Simulation summary

compound	symmetry	case	theory	remark	result
RhRuTi₂(110) slab	Fm3̄m, #225	10.8 Å thick film	WC	-	DOS near EF (about ±0.2 eV) 0.691 states/eV per atom
Sn₆GaBa₂(110) slab	Fm3̄m, #225	14.4 Å thick film	DFT-HSE06	-	DOS near EF (about ±0.2 eV) 0.331 states/eV per atom
Al₇Ni₄Pt₃	P4/mmm, #123	aluminum-site gallium (Ga_{Al}) (site 4 of 4), 3.57% Ga doping	BLYP	-	DOS near EF (about ±0.4 eV) 0.390 states/eV per atom
ordered Ta₀.₇₅Nb₀.₂₅P	Pmm2, #25	neutral missing phosphorus atom (v_{P}) (site 3 of 4), 32 atoms per supercell	r²SCAN+rVV10	-	DOS near EF (about ±0.4 eV) 0.272 states/eV per atom
CdPdAg₂	P4/mmm, #123	-	SevenNet-l3i5 (machine-learned potential)	doubtful: the cell and its end members may not have kept one structure	energy of mixing ΔE_mix (reference states: Ag₃Cd and Pd₃Cd, both in space group Pm3̄m) -61.16 meV atom⁻¹
Al₈Cu₂Co₃	Cmmm, #65	-	DFT (LDA)	-	theoretical bandgap energy 0.00 eV
MnTl₂GeCl₆	R3̄, #148	neutral chlorine self-interstitial (Clᵢ), 30-atom supercell, referenced to the pure elements	DFT-HSE06	not the ground state; doubtful: it includes the strain energy of another functional's geometry	formation energy E_f 1.00 eV
PdNiTe	Pnma	(010) surface, 3.7 Å film	PET-OMat-S (machine-learned potential)	-	surface energy γ 0.64 J/m2
AgRu₅MoW	Amm2, #38	-	DFT-r2SCAN	-	unit-cell edge length a 4.377 angstrom; b-axis lattice constant 5.528 angstrom; unit cell dimension c 9.470 angstrom; mass per unit volume 12.94 g/cm^3; average nearest-neighbor distance 2.674 angstrom; average nearest-neighbor distance around Ag (CN = 12) 2.738 angstrom
H4CoO2Br2	C2/m	neutral O interstitial, 27-atom cell	SOGGA11-X	-	theoretical HOMO-LUMO energy gap ΔEHL 6.501 eV; total spin moment per cell 9 Bohr magnetons; maximum local spin moment 2.727 Bohr magnetons
RhIr₂Cr	I4̄m2, #119	neutral missing iridium atom (v_{Ir}) (site 1 of 2), 32 atoms per supercell	SCAN+rVV10	-	DOS near EF (about ±0.4 eV) 0.931 states/eV per atom; near-EF spin polarization 15.29 %; maximum local spin moment 2.679 Bohr magnetons
Cd₅STeSe₃	Cm, #8	-	DFT-PBEsol	doubtful: the cell and its end members may not have kept one structure	energy of mixing ΔE_mix (reference states: Cd₅SSe₄ and Cd₅STe₄, both in space group I4/m) 11.05 meV atom⁻¹